First-principles data

Compound & Space group & System & Method & Remark & Log10 of the vacancies per host atom needed to trap half of the H (100 °C) & Log10 of the vacancies per host atom needed to trap half of the H (400 °C) & Log10 of the vacancies per host atom needed to trap half of the H (800 °C) \\
\hline
CoSi2 & Fm-3m, #225 & hydrogen trapped by the silicon vacancy & PBEsol on rescaled r²SCAN geometries & not checked against measurements & -12.1 & -6.9 & -4.5 \\